Na4Mn3H2S6 in No. 8 | DFT (r2SCAN) | mean atomic volume: 22 Å³ per atom
ScMgGa in F-43m | DFT (r2SCAN) | mean atomic volume: 22 Å³ per atom
Ba2MgAs2O6 in No. 166 | r²SCAN+rVV10 | mean atomic volume: 15 Å³ per atom
Li6Zn5O8 in No. 22 | DFT (r2SCAN) | mean atomic volume: 10 Å³ per atom